Computed values

Formula, System, Theory, Remark, "log10 of the reactive sticking coefficient at 300 °C, neglecting site blocking by the layer"
reaction MoH2(EtCp)2* → MoH2(EtCp)* + (EtCp)* on Mo(110) precovered with 1.7 (EtCp) per nm², cell cross-section 1.75 nm^2, harmonic transition-state theory on RPBE//rev-vdW-DF2, "only an estimate, as no saddle converged; may be too fast, as any rise to the separated fragments isn't counted", -9.2
the reaction RhCl(CO)2* → RhCl(CO)* + CO* on Si-terminated MnP-type RhSi(011) (axes b < a < c) precovered with 12.6 H per nm², 1.58 nm² cell, harmonic transition-state theory on optB88-vdW//rev-vdW-DF2, "the same calculation in rev-vdW-DF2 missed its lab check on clean surfaces' barriers; the barrier may be too high, as the path starts above the reactants' lowest state; the saddle has no imaginary mode on a rigid slab; the layer rearranges into a higher form than its reference, and a lower one may exist; may be too fast, as any rise to the separated fragments isn't counted", 0.0
the reaction CH3OH* → CH2OH* + H* on Ir(111) precovered with 2.9 PF3 per nm², 1.03 nm² cell, harmonic transition-state theory on optB88-vdW//rev-vdW-DF2, the same calculation in rev-vdW-DF2 missed its lab check on clean surfaces' barriers; any barrier to entering the layer is left out, -3.1
elementary step HI_ad → H_ad + I_ad on the Ru(0001) surface in the presence of 9.8 coadsorbed CO per nm², cell cross-section 1.02 nm^2, harmonic transition-state theory on rev-vdW-DF2, this method missed its lab check on clean surfaces' barriers; any barrier to entering the layer is left out; the saddle is mainly another motion than the bond's breaking, 0.0
H loss from SiHCl3* to give SiCl3* and H* on the Si-terminated (112) facet of tetragonal-phase MoSi2 already carrying 16.9 F adatoms per nm², cell cross-section 1.24 nm^2, harmonic transition-state theory on rev-vdW-DF2, "this method missed its lab check on clean surfaces' barriers; the layer has a lower arrangement that the search missed; the surface itself rearranges; the layer rearranges into a higher form than its reference, and a lower one may exist; may include a further rebuilding of the surface; further bonds break past the saddle", -30.8
reaction Rh(CH2CHCHCH2)(Cp)* → Rh(Cp)* + CH2CHCHCH2* on Rh(111) precovered with 7.6 CO per nm², cell cross-section 1.57 nm^2, harmonic transition-state theory on optB88-vdW//rev-vdW-DF2, "the same calculation in rev-vdW-DF2 missed its lab check on clean surfaces' barriers; a lower path may have been missed; DFT didn't follow the whole path; may be too fast, as any rise to the separated fragments isn't counted", 0.0
reaction Ni(CH2CHCH2)(Cp)* → Ni(CH2CCH2)(Cp)* + H* on Ni-terminated δ-Ni2Si(100) (axes b < a < c) precovered with 4.8 I per nm², cell cross-section 1.05 nm^2, harmonic transition-state theory on RPBE//rev-vdW-DF2, "the barrier may be too high, as the path starts above the reactants' lowest state; the layer rearranges into a higher form than its reference, and a lower one may exist; a lower path may have been missed; any barrier to entering the layer is left out; may be too fast, as any rise to the separated fragments isn't counted", -21.2
reaction SiH3CH3* → CH3* + SiH3* on Ru/Si-terminated CsCl-type RuSi(110) precovered with 8.2 CH3 per nm², cell cross-section 0.97 nm^2, harmonic transition-state theory on RPBE//rev-vdW-DF2, "the saddle has no imaginary mode on a rigid slab; the surface itself rearranges; the layer rearranges into a higher form than its reference, and a lower one may exist; the saddle is mainly another motion than the bond's breaking", -36.4